First-principles data

[r2SCAN with HSE06 band edges + a polaron self-interaction correction] wurtzite GaN, substitutional Ti on the Ga site (remark: this method missed its lab check on levels): zero-phonon line for hole capture in charge state 0 = 2.93 eV, lattice relaxation energy for hole capture by the 0 charge state = 0.56 eV, mean phonon energy of the q → q + 1 hole-capture transition with q = 0 = 79 meV, lower bound on the HR factor for hole capture at charge 0 = 7.1, classical NMP hole-capture barrier (initial charge state 0) = 2.49 eV, emission FWHM at 300 K for hole capture in charge state 0 = 0.52 eV
[r2SCAN with HSE06 band edges] monoclinic ZrO2, Ar interstitial defect (remark: the carriers may be the host's own; a lower state may be missing): zero-phonon line for electron capture in charge state +2 = 3.33 eV, relaxation energy for electron capture in charge state +2 = 3.03 eV
[r2SCAN with HSE06 band edges] HfSiO4 in I4_1/amd, #141, Al interstitial defect (remark: a lower state may be missing; the guest may have taken a host atom's site; the carriers may be the host's own; a charge may not be stable): zero-phonon line for hole capture in charge state -3 = 6.12 eV, lattice relaxation energy for hole capture by the -3 charge state = 1.49 eV, mean phonon energy of the q → q + 1 hole-capture transition with q = -3 = 53 meV, lower bound on the HR factor for hole capture at charge -3 = 28.3, classical NMP hole-capture barrier (initial charge state -3) = 3.57 eV, emission FWHM at 300 K for hole capture in charge state -3 = 0.75 eV
[HSE06] 2H-WS2 in P63/mmc, Pd on W's site: zero-phonon line for electron capture in charge state 0 = 0.94 eV
[DD-RSH-CAM] hexagonal InN, substitutional Ru on the In site (remark: an unsure finite-size correction; this method missed its lab check on levels): zero-phonon line for hole capture in charge state +2 = 0.45 eV, lattice relaxation energy for hole capture by the +2 charge state = 0.41 eV, mean phonon energy of the q → q + 1 hole-capture transition with q = +2 = 72 meV, lower bound on the HR factor for hole capture at charge +2 = 5.7, classical NMP hole-capture barrier (initial charge state +2) = 0.00 eV
[r2SCAN with HSE06 band edges] cuprite (Cu2O), substitutional Ru on the Cu site: zero-phonon line for electron capture in charge state +1 = 1.04 eV, relaxation energy for electron capture in charge state +1 = 0.06 eV, FWHM at 300 K of the luminescence from electron capture by a centre of charge +1 = 0.13 eV
[DD-RSH-CAM] periclase (MgO), Al interstitial defect (remark: a lower state may be missing; a charge may not be stable; this method missed its lab check on levels): zero-phonon line for hole capture in charge state +2 = 6.03 eV, lattice relaxation energy for hole capture by the +2 charge state = 2.85 eV, mean phonon energy of the q → q + 1 hole-capture transition with q = +2 = 52 meV, lower bound on the HR factor for hole capture at charge +2 = 55.3, classical NMP hole-capture barrier (initial charge state +2) = 0.88 eV, emission peak energy for radiative hole capture in charge state +2 = 3.17 eV
[HSE06] monoclinic HfO2 in P2_1/c, #14, substitutional Ce on the Hf site (remark: not checked against measurements): zero-phonon line for hole capture in charge state -1 = 3.61 eV, lattice relaxation energy for hole capture by the -1 charge state = 1.00 eV, mean phonon energy of the q → q + 1 hole-capture transition with q = -1 = 78 meV, lower bound on the HR factor for hole capture at charge -1 = 12.9, classical NMP hole-capture barrier (initial charge state -1) = 1.71 eV, emission peak energy for radiative hole capture in charge state -1 = 2.61 eV
[DD-RSH-CAM] MgAl2O4 spinel, substitutional Cr on the Al site (remark: this method missed its lab check on levels): zero-phonon line for hole capture in charge state -1 = 7.21 eV, lattice relaxation energy for hole capture by the -1 charge state = 1.92 eV, mean phonon energy of the q → q + 1 hole-capture transition with q = -1 = 67 meV, lower bound on the HR factor for hole capture at charge -1 = 28.5, classical NMP hole-capture barrier (initial charge state -1) = 3.62 eV, emission peak energy for radiative hole capture in charge state -1 = 5.28 eV
[HSE06] cubic CdS in F-43m, #216, substitutional Ti on the Cd site (remark: this method missed its lab check on levels): zero-phonon line for electron capture in charge state +2 = 1.27 eV, relaxation energy for electron capture in charge state +2 = 0.55 eV, avg. phonon energy (e⁻ capture at q = +2) = 39 meV, lower bound on the Huang–Rhys factor S for electron capture in charge state +2 = 14.0, classical nonradiative multiphonon (NMP) barrier for electron capture in charge state +2 = 0.24 eV, vertical emission energy for radiative electron capture by the +2 state = 0.72 eV
[r2SCAN with HSE06 band edges] Ta3N5 in Cmcm, Mg on Ta's site, on the 8f site with 6 N neighbours at a mean 2.09 Å: zero-phonon line for electron capture in charge state +1 = 1.35 eV, relaxation energy for electron capture in charge state +1 = 0.67 eV, avg. phonon energy (e⁻ capture at q = +1) = 91 meV, classical nonradiative multiphonon (NMP) barrier for electron capture in charge state +1 = 0.18 eV, FWHM at 300 K of the luminescence from electron capture by a centre of charge +1 = 0.60 eV
[r2SCAN with HSE06 band edges] zinc-blende AlAs in F-43m, #216, N interstitial defect (remark: a lower state may be missing): zero-phonon line for hole capture in charge state -1 = 1.23 eV, lattice relaxation energy for hole capture by the -1 charge state = 0.46 eV, mean phonon energy of the q → q + 1 hole-capture transition with q = -1 = 36 meV, lower bound on the HR factor for hole capture at charge -1 = 12.8, classical NMP hole-capture barrier (initial charge state -1) = 0.32 eV, emission FWHM at 300 K for hole capture in charge state -1 = 0.39 eV